First-principles data

According to r2SCAN, an O atom (bonded to 1 In, 1 Ga and 2 Zn; 3.49 Å from the defect) at interstitial H (charge +1; as a hydroxyl; nearest metals Zn at 2.3 Å, Zn at 2.5 Å, In at 2.7 Å, Ga at 2.9 Å and Ga at 3.0 Å) in amorphous In-Ga-Zn-O (In:Ga:Zn = 2:2:1) (remark: not checked against measurements; a learned potential made the glass; includes a lasting rearrangement of the glass; without the cell's charged background, about 0.2 eV higher per unit of positive charge; with the core hole its sign may differ) has an initial-state O 1s core-level shift (CLS) from the mean O binding energy in the defect-free film of 0.27 eV and an initial-state O 1s core-level binding energy shift relative to the same atom in the defect-free structure of 0.17 eV.
According to r2SCAN, an O atom (bonded to 2 In and 1 Zn; 3.54 Å from the defect) at interstitial H (charge -1; as a hydroxyl; nearest metals Ga at 2.4 Å, Zn at 2.8 Å, In at 2.9 Å, Ga at 3.0 Å and Ga at 3.2 Å) in amorphous InGaZnO4 of low density (5.24 g/cm³) (remark: not checked against measurements; a learned potential made the glass; it may ionize in a larger cell; metals trap two of the electrons, and in HSE06 such forms are almost never as stable as charge +1; includes a lasting rearrangement of the glass; without the cell's charged background, about 0.2 eV higher per unit of positive charge; with the core hole its sign may differ) has an initial-state O 1s core-level shift (CLS) from the mean O binding energy in the defect-free film of -0.59 eV and an initial-state O 1s core-level binding energy shift relative to the same atom in the defect-free structure of -0.60 eV.
According to r2SCAN, an O atom (bonded to 2 In and 1 Ga; 2.56 Å from the defect) at interstitial H (charge +1; as a hydroxyl; nearest metals In at 2.7 Å, In at 2.7 Å, In at 2.8 Å, In at 3.2 Å and Ga at 3.4 Å) in amorphous In-Ga-Zn-O (In:Ga:Zn = 2:1:1) (remark: not checked against measurements; a learned potential made the glass; without the cell's charged background, about 0.2 eV higher per unit of positive charge; with the core hole its sign may differ) has an initial-state O 1s core-level shift (CLS) from the mean O binding energy in the defect-free film of 0.61 eV and an initial-state O 1s core-level binding energy shift relative to the same atom in the defect-free structure of 0.17 eV.
At the r2SCAN level, an O atom (bonded to 1 In, 1 Ga and 1 Zn; 3.37 Å from the defect) at interstitial H (charge -1; as H on metal; nearest metals In at 1.8 Å, In at 2.1 Å, Ga at 2.9 Å, In at 3.0 Å and Ga at 3.4 Å) in amorphous In-Ga-Zn oxide (In:Ga:Zn = 2:3:1) (remark: not checked against measurements; a learned potential made the glass; usually not the lowest form at this charge; without the cell's charged background, about 0.2 eV higher per unit of positive charge; with the core hole its sign may differ) shows an initial-state O 1s core-level shift (CLS) from the mean O binding energy in the defect-free film of -0.47 eV and an initial-state O 1s core-level binding energy shift relative to the same atom in the defect-free structure of -0.01 eV.
At the r2SCAN level, an O atom (bonded to 4 In; 3.10 Å from the defect) at interstitial H (charge +1; as a hydroxyl; nearest metals Zn at 2.2 Å, In at 2.5 Å, In at 2.5 Å, Zn at 2.7 Å and In at 2.8 Å) in amorphous In-Zn oxide (In:Zn = 5:1) (remark: not checked against measurements; a learned potential made the glass; without the cell's charged background, about 0.2 eV higher per unit of positive charge; with the core hole its sign may differ) shows an initial-state O 1s core-level shift (CLS) from the mean O binding energy in the defect-free film of 0.09 eV and an initial-state O 1s core-level binding energy shift relative to the same atom in the defect-free structure of 0.04 eV.
According to r2SCAN, an O atom (neighbours Ga at 1.77 Å (which has 4 O), Zn at 1.88 Å (4 O), Zn at 1.97 Å (4 O)) in amorphous In-Ga-Zn oxide (In:Ga:Zn = 2:1:3) (defect-free, quenched sample 2) (remark: not checked against measurements; a learned potential made the glass) has an initial-state O 1s core-level shift (CLS) from the mean O binding energy in the defect-free film of -0.43 eV.
At the r2SCAN level, an O atom (bonded to 4 Zn; 3.07 Å from the defect) at an O vacancy holding one H (charge +1; as H on metal; the missing O was bonded to 1 In and 3 Zn; nearest metals In at 2.0 Å, Zn at 2.1 Å, Zn at 2.2 Å, Zn at 2.7 Å and Zn at 3.2 Å) in amorphous In-Ga-Zn-O (In:Ga:Zn = 3:1:1) (remark: not checked against measurements; a learned potential made the glass; without the cell's charged background, about 0.2 eV higher per unit of positive charge; with the core hole its sign may differ) shows an initial-state O 1s core-level shift (CLS) from the mean O binding energy in the defect-free film of 0.72 eV and an initial-state O 1s core-level binding energy shift relative to the same atom in the defect-free structure of 0.34 eV.
According to r2SCAN, an O atom (bonded to 3 In; 3.03 Å from the defect) at interstitial H (charge -1; as a hydroxyl; nearest metals Zn at 2.6 Å, In at 2.6 Å, In at 2.7 Å, Ga at 2.8 Å and Ga at 3.1 Å) in amorphous In-Ga-Zn-O (In:Ga:Zn = 4:2:3) (remark: not checked against measurements; a learned potential made the glass; it may ionize in a larger cell; metals trap two of the electrons, and in HSE06 such forms are almost never as stable as charge +1; without the cell's charged background, about 0.2 eV higher per unit of positive charge; with the core hole its sign may differ) has an initial-state O 1s core-level shift (CLS) from the mean O binding energy in the defect-free film of -0.72 eV and an initial-state O 1s core-level binding energy shift relative to the same atom in the defect-free structure of 0.04 eV.
According to r2SCAN, an O atom (bonded to 3 Ga; 3.79 Å from the defect) at interstitial H (charge -1; as a hydroxyl; nearest metals Ga at 2.4 Å, In at 2.7 Å, In at 2.8 Å, Zn at 3.0 Å and In at 3.0 Å) in amorphous In-Ga-Zn-O (In:Ga:Zn = 1:1:2) (remark: not checked against measurements; a learned potential made the glass; it may ionize in a larger cell; metals trap two of the electrons, and in HSE06 such forms are almost never as stable as charge +1; includes a lasting rearrangement of the glass; without the cell's charged background, about 0.2 eV higher per unit of positive charge; with the core hole its sign may differ) has an initial-state O 1s core-level shift (CLS) from the mean O binding energy in the defect-free film of 0.37 eV and an initial-state O 1s core-level binding energy shift relative to the same atom in the defect-free structure of -0.46 eV.
At the r2SCAN level, an O atom (bonded to 2 Ga and 2 Zn; 3.27 Å from the defect) at an O vacancy holding one H (charge +1; as H on metal; the missing O was bonded to 1 Ga and 2 Zn; nearest metals Ga at 1.8 Å, Zn at 1.9 Å, Zn at 2.3 Å, Zn at 2.6 Å and Ga at 3.3 Å) in amorphous In-Ga-Zn-O (In:Ga:Zn = 1:3:6) (remark: not checked against measurements; a learned potential made the glass; without the cell's charged background, about 0.2 eV higher per unit of positive charge; with the core hole its sign may differ) shows an initial-state O 1s core-level shift (CLS) from the mean O binding energy in the defect-free film of 0.22 eV and an initial-state O 1s core-level binding energy shift relative to the same atom in the defect-free structure of 0.05 eV.
According to r2SCAN, an O atom (bonded to 2 In and 1 Ga; 3.24 Å from the defect) at an O vacancy (charge +2; the missing O was bonded to 4 In; nearest metals In at 2.4 Å, In at 2.5 Å, In at 2.6 Å, In at 3.1 Å and In at 3.2 Å) in amorphous In-Ga oxide (In:Ga = 3:1) (remark: not checked against measurements; a learned potential made the glass; includes a lasting rearrangement of the glass; without the cell's charged background, about 0.2 eV higher per unit of positive charge; with the core hole its sign may differ) has an initial-state O 1s core-level shift (CLS) from the mean O binding energy in the defect-free film of -0.44 eV and an initial-state O 1s core-level binding energy shift relative to the same atom in the defect-free structure of 0.03 eV.
At the r2SCAN level, an O atom (bonded to 4 In; 3.42 Å from the defect) at an O vacancy holding two H (charge 0; as two H on metals; the missing O was bonded to 3 In and 1 Zn; nearest metals In at 2.1 Å, In at 2.2 Å, Zn at 2.3 Å, In at 3.1 Å and In at 3.2 Å) in amorphous In-Ga-Zn oxide (In:Ga:Zn = 10:1:1) (remark: not checked against measurements; a learned potential made the glass; with the core hole its sign may differ) shows an initial-state O 1s core-level shift (CLS) from the mean O binding energy in the defect-free film of -0.21 eV and an initial-state O 1s core-level binding energy shift relative to the same atom in the defect-free structure of -0.18 eV.
According to r2SCAN, an O atom (bonded to 3 In; to 4 In without the defect; 3.91 Å from the defect) at an O vacancy (charge +2; the missing O was bonded to 4 In; nearest metals In at 2.2 Å, In at 2.4 Å, In at 2.4 Å, In at 2.7 Å and In at 4.0 Å) in am-In2O3 (remark: not checked against measurements; a learned potential made the glass; without the cell's charged background, about 0.2 eV higher per unit of positive charge; with the core hole its sign may differ) has an initial-state O 1s core-level shift (CLS) from the mean O binding energy in the defect-free film of -0.03 eV and an initial-state O 1s core-level binding energy shift relative to the same atom in the defect-free structure of -0.40 eV.
At the r2SCAN level, an O atom (bonded to 1 In and 2 Ga; 3.53 Å from the defect) at an O vacancy (charge 0; the missing O was bonded to 1 In, 1 Ga and 1 Zn; nearest metals Ga at 1.4 Å, Zn at 1.6 Å, In at 2.4 Å, Ga at 3.1 Å and In at 3.4 Å) in amorphous In-Ga-Zn-O (In:Ga:Zn = 1:3:2) (remark: not checked against measurements; a learned potential made the glass; with the core hole its sign may differ) shows an initial-state O 1s core-level shift (CLS) from the mean O binding energy in the defect-free film of 0.11 eV and an initial-state O 1s core-level binding energy shift relative to the same atom in the defect-free structure of 0.07 eV.
According to r2SCAN, an O atom (neighbours Ga at 1.91 Å (which has 4 O), Ga at 1.98 Å (5 O), In at 2.27 Å (6 O), In at 2.40 Å (3 O); 2.51 Å from the defect) at an O vacancy holding one H (charge -1; as H on metal; the missing O was bonded to 2 In and 1 Ga; nearest metals In at 1.4 Å, In at 1.9 Å, Ga at 2.2 Å, In at 3.4 Å and In at 3.4 Å) in amorphous oxide of In and Ga in the atomic ratio 2:1 (remark: not checked against measurements; a learned potential made the glass; metals trap two of the electrons, and in HSE06 such forms are almost never as stable as charge +1; without the cell's charged background, about 0.2 eV higher per unit of positive charge; with the core hole its sign may differ) has an initial-state O 1s core-level shift (CLS) from the mean O binding energy in the defect-free film of 0.47 eV and an initial-state O 1s core-level binding energy shift relative to the same atom in the defect-free structure of 1.10 eV.
At the r2SCAN level, an O atom (bonded to 4 Zn; 3.38 Å from the defect) at interstitial H (charge +1; as a hydroxyl; nearest metals Ga at 2.3 Å, Zn at 2.6 Å, Ga at 2.7 Å, Zn at 2.9 Å and Zn at 3.1 Å) in amorphous oxide of Ga and Zn in the atomic ratio 1:5 (remark: not checked against measurements; a learned potential made the glass; without the cell's charged background, about 0.2 eV higher per unit of positive charge; with the core hole its sign may differ) shows an initial-state O 1s core-level shift (CLS) from the mean O binding energy in the defect-free film of 0.09 eV and an initial-state O 1s core-level binding energy shift relative to the same atom in the defect-free structure of 0.08 eV.